With r²SCAN+rVV10, we obtain for the reaction O-H* + (O)2BCl* → (O)3B* + HCl (later ligand exchange; following O-H* + BCl3 → O-BCl2* + HCl and then O-H* + O-BCl2* → (O)2BCl* + HCl; the grafted B is bonded to two O of the surface) on amorphous SiO2 with 4.1 OH per nm² (1.45 nm² cell) (remark: one patch of a glass that a learned potential made) a Bader charge on the reacting O atom in the transition state of -1.54 e, a Bader charge on the reacting H atom in the transition state of 0.56 e, a Bader charge on the reacting B atom in the transition state of 2.39 e and a Bader charge on the reacting Cl atom in the transition state of -0.62 e.
Calculations on the reaction O-H* + HfCp2Me2 → O-Hf(C5H5)Me2* + CpH (HfCp2Me2 = bis(cyclopentadienyl)dimethylhafnium) at a full inhibitor layer of aniline (bound by aniline + OH* → C6H6N* + H2O; 4.2 per nm²), less one molecule per cell, on amorphous HfO2 surface with an OH density of 6.7 nm⁻² (A = 1.19 nm² per cell) with r²SCAN+rVV10 (remark: a surface atom is drawn up, over an unknown barrier; an unconfirmed saddle; one patch of a glass that a learned potential made) yield a Bader charge on the reacting O atom in the transition state of -1.27 e, a Bader charge on the reacting H atom in the transition state of 0.42 e, a Bader charge on the reacting Hf atom in the transition state of 2.29 e and a Bader charge on the reacting C atom in the transition state of -0.20 e.
Calculations on the reaction NH3 → NH2* + H* (dissociative adsorption) on bare Al2O3(0001) (α phase) (A = 1.37 nm² per surface cell) with r²SCAN+rVV10 yield a Bader charge on the reacting O atom in the transition state of -1.60 e, a Bader charge on the reacting Al atom in the transition state of 2.56 e, a Bader charge on the reacting N atom in the transition state of -1.45 e and a Bader charge on the reacting H atom in the transition state of 0.63 e.